{"compound": "Zr4TiC4N", "space_group": "Imm2, no. 44", "method": "SCAN+rVV10", "remark": "doubtful: it includes the strain energy of another functional's geometry", "formation energy [eV/atom]": -1.25}
{"compound": "intermetallic Nb6PtGa", "space_group": "I4/mmm, no. 139", "system": "(1 0 0) surface, film 9.5 angstroms in thickness", "method": "HSE12s", "remark": "doubtful: it includes the strain energy of another functional's geometry", "surface energy [J/m2]": 2.21}
{"compound": "hafnium titanium nitride (Hf3Ti4N7)", "space_group": "R3m, no. 160", "method": "PBEsol", "formation energy [eV/atom]": -1.87}
{"compound": "platinum telluride (PtTe2)", "space_group": "Pnma, no. 62", "method": "MS1", "remark": "doubtful: it includes the strain energy of another functional's geometry", "formation energy [eV/atom]": -0.42, "expt.": "PtTe2 (P-3m1): formation enthalpy = -14 kcal/mol, or -0.202 eV/atom (298 K)"}
{"compound": "Bi3SbS6", "system": "slab model of the (110) surface, approximately 8 Å thick, indexed in the unit cell of the ordered structure", "method": "HSE06", "calculated band gap [eV]": 1.29}
{"compound": "intermetallic IrRh2Pt", "space_group": "R-3m, no. 166", "system": "(11-20) surface, film 6.8 angstroms in thickness", "method": "r2SCAN", "density of states within about 0.2 eV of the Fermi level [states/eV per atom]": 1.474}
{"compound": "CuAlSeTe", "space_group": "Cc, no. 9", "system": "(0 1 0) surface, film 8.2 angstroms in thickness", "method": "HSE06", "calculated band gap [eV]": 2.24}
{"compound": "CaGe2P2", "space_group": "R-3m, no. 166", "system": "neutral Ar at an interstitial site (Ar_i), 35-atom simulation cell, with respect to the elemental phases", "method": "rVV10", "formation energy [eV]": 4.76}